First-principles data

- rhombohedral CaNbN2 in R-3m: PBEsol, quasi-harmonic to first order mean linear thermal expansivity at 300 K calculated with the PBEsol functional 10.6 ppm/K, PBEsol mean coefficient of linear thermal expansion (CLTE) between 300 and 1000 K 12.0 ppm/K, GGA-PBEsol mean Grüneisen coefficient at 300 K 2.26
- rhombohedral Li2BeSi in R-3m: r²SCAN line resistivity at 8 nm linewidth and 300 K (square cross-section, r2SCAN) 46.4 micro-ohm cm